DFT results

Compound, Space group, Functional, Formation enthalpy [eV per atom]
half-Heusler GeInLi, -, r2SCAN, -0.33
F2Zr, "P6_3/mmc, No. 194", HSE06+D3, -2.96